Calculated properties

Crystal & Space group & System & Method & Remark & Vacuum work function [eV] \\
\hline
(001) BNbV surface & #139 & d$_{slab}$ = 6.5 Å & MGGAC & - & 3.53 \\
(101) PdSe surface & #131 & d$_{slab}$ = 12.7 Å & v2-sregTM & - & 5.31 \\
CaIMgSb & - & silver-for-calcium substitution in a sheet, 1 out of 8 & HSE06 & doubtful & 6.36 \\
GeSiC & Cm & (010) surface, 9.9 Å film & PBEsol & - & 4.46 \\
(110) CaIn$_{4}$Ni surface & #63 & d$_{slab}$ = 8.5 Å & HISS & - & 3.73 \\
Mg5Zn & P4/mmm & (110) surface, 6.7 Å film & HSE06 & - & 3.65 \\
(0001) Pd$_{3}$Te$_{2}$ surface & #155 & d$_{slab}$ = 10.6 Å & HSE06 & - & 5.18 \\
(110) PdTaZn$_{2}$ surface & #123 & d$_{slab}$ = 10.1 Å & MS-PBEl & - & 4.40 \\